Computed values

We ran sX-LDA on C11b PdTi₂ ((110)-plane biaxial strain: +1.5%) and found that its calculated Eg is 0.00 eV.
We ran PBEsol on NiZnGaAl (space group F-43m) and found that its DOS near EF (about ±0.2 eV) is 0.507 states/eV per atom, its mean magnitude of the group velocity on the Fermi surface is 6.735 10⁵ m/s, its direction-averaged Drude plasma frequency is 6.781 eV and its (ρλ)_avg over directions is 8.046 10⁻¹⁶ Ω m².